DFT results

| compound | space group | functional | result |
|---|---|---|---|
| ilmenite NiTiO3 | R-3 | HSE06, on the structure from r2SCAN+U | optical permittivity ε_opt 5.15 |
| grossular (Al2Ca3Si3O12) | - | r2SCANh | optical permittivity ε_opt 2.98; lowest Γ-point optical vibrational wavenumber 155 cm⁻¹; wavenumber of the highest vibrational mode at the Brillouin zone center with TO–LO splitting 1022 cm⁻¹ |